Calculated properties

PBEsol gives a tin-on-gallium substitution (Sn_Ga) (site 2 of 3) in Ag₃Ga₂AlSe₆ (I4̄) (substituted fraction x = 1/4) (remark: doubtful) a net spin magnetisation per cell of 0.229 Bohr magnetons and a largest atomic spin magnetic moment of 0.035 Bohr magnetons.
vdW-DF3-opt1 predicts that TiNbW₄N₆ (Pmm2) has a N(E) within ~0.4 eV of EF of 0.408 states/eV per atom.
PBEsol predicts that Cu substituting for Al (site 1 of 2) in D022 TiAl3 (I4/mmm) (1 in 27) has a ΔE_sub of 1.07 eV.
HSE06 gives a neutral Hf vacancy (4-fold site) in Hf5Sb3 (Fmmm) (32-atom cell) a N(E) within ~0.4 eV of EF of 0.410 states/eV per atom.